Simulation summary

[PBEsol] AlCuPtMn in F-43m: volume = 13.5 Å^3/atom
[HSE06] ZrTa2C3 in C2/c, (010) surface, 14.3 Å film (remark: doubtful: it includes the strain energy of another functional's geometry): surface formation energy = 3.39 J/m2